First-principles data

r²SCAN+rVV10 predicts that CdPb2I6 (P-31m, No. 162) has a density of 5.85 g/cm³, an E_compound − E_competing phases of 11 meV per atom and an E_coh per atom of 2.52 eV/atom.
r²SCAN gives IrCaSi (110) (P2_13, No. 198) a specific surface energy of 1.11 J m⁻².
Our DFT code (PBE) predicts that the Pt3Ag/Ru(0001) system at a strain of −1.5% and a temperature of 120 °C has a minimum exchange energy with the second layer of 1.09 eV, a ν(M–CO) of atop CO of 470 cm-1 and a wavenumber of the C–O stretching vibration of CO adsorbed atop of 2046 cm-1.
Our DFT code (PBEsol) predicts that defective HfO2 (monoclinic, atoms added: 1 C + 4 H, charge state: +2, structure ID 790080) has an E − E_initial of 0.93 eV.
r²SCAN predicts that MoTi4SiSb2 (101) (I4/mcm, No. 140) has a specific surface energy of 1.57 J m⁻².
r²SCAN+U predicts that NbCoPb2O6 (I4mm, No. 107) has a net magnetization of 0.00 μB/atom.
VASP (PBEsol with hybrid band edges) predicts that WSe2, doped with 10^20.7 cm⁻³ Nb, grown at 1100 °C with anion share 0.7 has a base-10 logarithm of the hole concentration per cm³ of 20.70, an acceptor depth of 0.139 eV and a supersaturation expressed as a chemical potential difference of -0.107 eV.
r²SCAN+rVV10 predicts that a neutral N vacancy in CaInN (P4/nmm) (N-rich) has an E_f of 0.64 eV.
Our DFT code (LDA) gives the cation-first GaAs-on-Ga3InAs4 heterojunction at a strain of +0.3% (remark: positive if it keeps its carrier in the second material) a conduction band edge discontinuity at the interface of 0.123 eV.
r²SCAN+rVV10 predicts that CoO2H (0001) (R-3m, No. 166) (no spin) has a specific surface energy of 0.87 J m⁻².
VASP (PBE, initial state) predicts that F–Si–Si(O)(O)–CH3 dimer (strain ε = −1%) has a shift in 2p binding energy of the Si atom on the left of 0.71 eV and a shift in 2p binding energy of the Si atom on the right of 1.13 eV.
r²SCAN gives Al2Ru2LaB (001) (P4/mmm, No. 123) a specific surface energy of 1.44 J m⁻².